- OH-terminated amorphous InGaZnO4 (6.9 OH nm⁻²), Ga atom (in C2H6GaO; bonded to O and C, and to 2 O of the surface) of the adsorbed product of the step O-GaEt2* + H2O → O-GaEt(OH)* + C2H6 (earlier: GaEt3 binds at O-H and loses Et as C2H6), surface concentration Γ = 0.86 nm⁻²: r²SCAN+rVV10 (remark: one small patch, and a learned potential made the glass; the surface is metastable, as it has a lower form; the product may have lower forms) bond distance R(Ga–O) 1.93 Å, bond distance R(Ga–C) 1.95 Å, d_min(Ga_ads–O_surf) 1.87 Å, maximum Ga–O bond distance to the substrate 1.93 Å, height relative to the topmost heavy atom of the surface before adsorption 0.7 Å